Relaxed structures from a DFT study of an adlayer of TiCp on Si/Ti-terminated Ti5Si3(0001)

They can include metastable forms and reference structures, such as a clean host or a free molecule. Learned potentials proposed many of the starting structures, and made any amorphous part.

A slab (C35H35Si36Ti61, net moment 1.2 μB), relaxed in rev-vdW-DF2 with the first 48 atoms held:
167
Lattice="12.894 0 0 -6.447 11.1665 0 0 0 27.5" pbc="T T F"
Si 6.447 0.807 6
Si 2.525 1.458 6
Si 10.369 1.458 6
Ti 0 1.858 6
Ti 4.838 2.793 6
Ti 8.056 2.793 6
Si 0 4.529 6
Si 3.922 5.18 6
Si 8.972 5.18 6
Ti 6.447 5.58 6
Ti -1.609 6.515 6
Ti 1.609 6.515 6
Si 6.447 8.251 6
Si -2.525 8.902 6
Si 2.525 8.902 6
Ti 0 9.303 6
Ti -4.838 10.237 6
Ti 4.838 10.237 6
Ti 4.298 0 7.276
Ti 8.596 0 7.276
Ti -2.149 3.722 7.276
Ti 2.149 3.722 7.276
Ti -4.298 7.444 7.276
Ti 4.298 7.444 7.276
Ti 1.609 0.929 8.552
Ti 11.285 0.929 8.552
Ti 6.447 1.864 8.552
Si 3.922 2.264 8.552
Si 8.972 2.264 8.552
Si 0 2.915 8.552
Ti 4.838 4.651 8.552
Ti 8.056 4.651 8.552
Ti 0 5.586 8.552
Si -2.525 5.987 8.552
Si 2.525 5.987 8.552
Si 6.447 6.637 8.552
Ti -1.609 8.373 8.552
Ti 1.609 8.373 8.552
Ti 6.447 9.308 8.552
Si -3.922 9.709 8.552
Si 3.922 9.709 8.552
Si 0 10.36 8.552
Ti 4.298 0 9.829
Ti 8.596 0 9.829
Ti -2.149 3.722 9.829
Ti 2.149 3.722 9.829
Ti -4.298 7.444 9.829
Ti 4.298 7.444 9.829
Ti 8.004 2.805 11.045
Si 6.432 0.802 11.071
Si 2.56 1.488 11.144
Si 10.311 1.468 11.112
Ti -0.003 1.836 11.071
Ti 4.875 2.843 11.089
Si -0.02 4.504 11.075
Si 3.914 5.229 11.132
Si 8.995 5.172 11.084
Ti -1.602 6.526 11.108
Ti 1.588 6.511 11.062
Si 6.456 8.261 11.113
Si 2.544 8.889 11.106
Ti -0.013 9.294 11.133
Ti 4.825 10.248 11.093
Ti -4.861 10.276 11.067
Ti 6.451 5.597 11.155
Si -2.563 8.925 11.158
Ti 2.118 3.788 12.37
Ti 8.601 7.379 12.429
Ti 4.342 0.045 12.453
Ti 10.744 3.69 12.469
Ti 2.039 11.09 12.45
Ti 4.411 7.444 12.561
Ti 11.413 0.875 13.464
Ti 6.344 1.936 13.538
Si 8.946 2.157 13.462
Ti 7.973 4.558 13.49
Ti 0.076 5.624 13.483
Ti 1.521 8.386 13.489
Si -3.844 9.652 13.466
Ti 1.632 0.89 13.63
Si 3.835 2.37 13.555
Si 0.045 2.93 13.572
Ti 4.902 4.702 13.558
Si 2.604 6.016 13.613
Ti -1.62 8.261 13.575
Ti 6.445 9.434 13.58
Si 3.862 9.714 13.614
Si -2.531 5.837 13.699
Si -0.095 10.38 13.844
Si 6.558 6.66 13.888
H 10.918 1.299 15.123
Ti 1.982 3.836 15.108
C -6.255 11.035 15.128
H 2.391 0.449 15.244
Ti 4.135 0.434 15.207
Ti -3.998 7.206 15.21
Ti 9.712 3.56 15.378
H -0.05 6.229 15.434
H 1.332 7.767 15.359
H 6.81 8.721 15.448
Ti 2.073 10.78 15.389
H -1.076 8.327 15.541
C 6.538 9.748 15.832
H 7.631 1.422 15.875
H 6.004 2.687 15.853
C 0.552 5.405 15.907
H 3.891 8.244 15.939
C 1.712 8.694 15.885
Ti 4.582 10.845 15.897
H 0.086 1.891 16.032
C -2.051 8.06 16.022
H -0.906 3.71 16.105
H 4.181 5.353 16.055
H -3.361 9.961 16.058
C 0.058 0.829 16.204
Ti 7.149 5.126 16.192
C 5.313 1.963 16.319
C 3.087 8.853 16.335
C 8.469 1.883 16.431
H 3.542 3.27 16.357
C 0.028 4.171 16.41
H 5.476 7.659 16.437
C -3.077 8.973 16.436
C 3.924 2.259 16.524
C 1.77 5.655 16.635
H 2.396 6.533 16.57
C 9.767 1.377 16.673
C 4.956 5.527 16.807
H -1.603 5.99 16.779
C -2.242 6.863 16.785
H -0.192 9.383 16.873
C 0.889 9.373 16.852
C 5.616 6.766 17.024
C 5.596 0.799 17.085
C 8.264 3.167 17.066
H 6.562 0.344 17.198
C 6.294 9.967 17.212
C 3.367 1.245 17.349
C 12.743 0.193 17.449
H 7.267 3.442 17.44
C 0.933 3.647 17.356
C -3.905 8.325 17.362
C 10.393 2.419 17.456
C 1.995 4.574 17.499
C 3.081 9.657 17.514
H 2.327 1.15 17.643
C -3.41 7.008 17.564
C 4.409 0.35 17.691
H 11.416 2.397 17.814
C 9.492 3.461 17.753
C 5.431 4.616 17.792
H -4.762 8.789 17.827
C 1.726 10.013 17.777
H 0.84 2.712 17.899
H 5.101 3.598 17.959
H 6.099 9.2 17.957
C 6.494 6.614 18.116
H 2.846 4.466 18.167
H 3.904 9.846 18.2
H 9.109 6.289 18.285
H -2.147 10.608 18.28
H -0.331 0.669 18.412
H 9.689 4.305 18.409
C 6.397 5.287 18.579
H 7.12 7.375 18.561
H 1.41 10.659 18.595
H 6.96 4.851 19.404

A slab (C35H35Si36Ti61, net moment 1.1 μB), relaxed in rev-vdW-DF2 with the first 48 atoms held:
167
Lattice="12.894 0 0 -6.447 11.1665 0 0 0 27.5" pbc="T T F"
Si 6.447 0.807 6
Si 2.525 1.458 6
Si 10.369 1.458 6
Ti 0 1.858 6
Ti 4.838 2.793 6
Ti 8.056 2.793 6
Si 0 4.529 6
Si 3.922 5.18 6
Si 8.972 5.18 6
Ti 6.447 5.58 6
Ti -1.609 6.515 6
Ti 1.609 6.515 6
Si 6.447 8.251 6
Si -2.525 8.902 6
Si 2.525 8.902 6
Ti 0 9.303 6
Ti -4.838 10.237 6
Ti 4.838 10.237 6
Ti 4.298 0 7.276
Ti 8.596 0 7.276
Ti -2.149 3.722 7.276
Ti 2.149 3.722 7.276
Ti -4.298 7.444 7.276
Ti 4.298 7.444 7.276
Ti 1.609 0.929 8.552
Ti 11.285 0.929 8.552
Ti 6.447 1.864 8.552
Si 3.922 2.264 8.552
Si 8.972 2.264 8.552
Si 0 2.915 8.552
Ti 4.838 4.651 8.552
Ti 8.056 4.651 8.552
Ti 0 5.586 8.552
Si -2.525 5.987 8.552
Si 2.525 5.987 8.552
Si 6.447 6.637 8.552
Ti -1.609 8.373 8.552
Ti 1.609 8.373 8.552
Ti 6.447 9.308 8.552
Si -3.922 9.709 8.552
Si 3.922 9.709 8.552
Si 0 10.36 8.552
Ti 4.298 0 9.829
Ti 8.596 0 9.829
Ti -2.149 3.722 9.829
Ti 2.149 3.722 9.829
Ti -4.298 7.444 9.829
Ti 4.298 7.444 9.829
Ti -4.878 10.258 11.021
Ti 4.875 10.255 11.042
Si 6.432 0.795 11.08
Si 2.532 1.473 11.108
Si 10.349 1.466 11.138
Ti -0.011 1.843 11.072
Ti 4.828 2.811 11.107
Ti 8.047 2.792 11.131
Si 3.899 5.198 11.142
Si 8.976 5.169 11.105
Ti 6.445 5.534 11.104
Ti -1.621 6.539 11.12
Ti 1.611 6.545 11.051
Si 6.458 8.223 11.053
Si 2.556 8.932 11.105
Si -2.562 8.953 11.123
Ti -0.01 9.294 11.143
Si 0 4.516 11.175
Ti -4.279 7.415 12.369
Ti 4.359 7.458 12.385
Ti 2.09 11.156 12.435
Ti 4.307 0.076 12.515
Ti 2.233 3.702 12.545
Ti 10.632 3.734 12.512
Si -0.033 3.067 13.412
Ti 6.446 9.402 13.441
Si -3.93 9.701 13.424
Ti 6.465 2.035 13.469
Ti 0.06 5.808 13.508
Si 2.618 6.032 13.521
Ti -1.674 8.394 13.528
Ti 1.597 8.424 13.532
Si 3.909 9.699 13.46
Ti 1.502 0.942 13.572
Ti 4.912 4.69 13.596
Si 6.508 6.691 13.626
Ti 11.373 0.935 13.663
Ti 8.084 4.612 13.688
Si -2.512 6.009 13.724
Si -0.074 10.402 13.735
Si 8.96 2.135 13.787
Si 3.923 2.28 13.807
Ti -4.372 7.708 15.008
Ti 4.415 7.354 15.113
C 6.49 10.976 15.08
H 1.044 6.226 15.292
H 6.527 9.764 15.275
Ti 1.82 10.977 15.272
H 1.893 7.821 15.401
H 2.25 0.174 15.514
Ti -1.301 4.317 15.47
Ti 5.328 0.857 15.578
H 8.792 5.214 15.638
H 10.758 0.16 15.691
Ti 0.1 2.209 15.672
H 10.276 2.749 15.679
H 5.066 4.333 15.659
C 1.222 0.417 15.806
H 1.659 3.672 15.834
H -1.469 8.112 15.783
C 11.812 0.404 15.891
C 0.411 5.55 15.93
C 1.966 8.846 15.879
H 4.221 9.354 15.858
H -2.988 10.24 15.883
Ti 7.535 2.503 16.086
C 4.83 5.344 16.066
C -2.481 8.146 16.214
C 0.796 4.195 16.297
C 8.729 4.333 16.332
H 6.864 6.215 16.326
C -3.292 9.298 16.311
C 3.22 9.418 16.319
C 9.702 3.269 16.481
H 2.646 5.208 16.563
C 5.816 6.25 16.578
C 3.587 5.719 16.674
H 3.236 2.738 16.846
H -0.066 9.022 16.815
C 0.981 9.296 16.826
C -3.139 7.105 16.943
C -0.428 6.025 16.986
C -4.46 8.977 17.047
C 4.042 2.073 17.136
H -2.776 6.106 17.115
H -0.763 7.038 17.117
C 0.817 0.746 17.161
C 12.307 0.724 17.203
C 5.416 2.456 17.312
H -5.283 9.639 17.286
H 5.738 3.493 17.384
C 5.178 7.21 17.386
C 0.073 3.839 17.487
C 3.796 6.86 17.459
C -4.341 7.625 17.451
C 2.981 10.215 17.457
H 3.033 0.136 17.604
C 3.928 0.733 17.557
C 7.983 4.351 17.554
C 9.43 2.585 17.696
C 6.129 1.308 17.798
C -0.723 4.971 17.848
H 7.205 5.047 17.835
C 1.611 10.133 17.766
C 5.197 0.238 17.902
H 5.644 8.076 17.853
H 1.452 1.033 17.995
H 3.026 7.404 18.002
H 3.734 10.76 18.014
H 11.72 1.017 18.07
H 9.935 1.697 18.052
H 0.24 2.993 18.146
H 7.848 7.088 18.077
H 7.125 1.302 18.219
H -1.05 10.395 18.249
C 8.402 3.278 18.361
H 1.139 10.608 18.618
H -1.393 5.007 18.706
H 7.963 3.015 19.322
